La2Cr2O3Se2 (I4/mmm) | LAK (remark: not the ground state) | near-Fermi-level density of states (DOS, window half-width ≈ 0.2 eV): 0.203 states/eV per atom | spin polarization P close to the Fermi level: 100 % | maximum spin magnetic moment on a single atom: 3.685 μB
F6HgLi2Mg (#146), uniaxially strained by +1% along [0001] | r2SCAN meta-GGA (remark: without LO-TO splitting) | ω_max(Γ): 448 cm⁻¹